Calculated properties

At the RPBE//r²SCAN+rVV10 level, the reaction Ta-O-H* + LaCp3 → Ta-O-La(C5H5)2* + CpH (next cycle's ligand exchange; following O-H* + TaCl5 → O-TaCl4* + HCl and then O-TaCl4* + H2O → O-TaCl3(OH)* + HCl and then O-TaCl3(OH)* + H2O → O-TaCl2(OH)2* + HCl and then O-TaCl2(OH)2* + H2O → O-TaCl(OH)3* + HCl and then O-TaCl(OH)3* + H2O → O-Ta(OH)4* + HCl; the grafted Ta is bonded to one O and one OH of the surface) on α-cristobalite SiO2(101) with 4.9 single silanols per nm² (1.63 nm² cell) (remark: not checked against measurements) shows an E_ads before reaction (negative = bound) of 0.06 eV, an E(separated products) − E(separated reactants) of -0.26 eV, an energy of the separated products relative to the separated reactants for the best site identified of -0.34 eV, a pre-desorption reaction energy E_rxn (vs. separated reactants) of -0.03 eV and a desorption energy of the gas-phase product of -0.23 eV.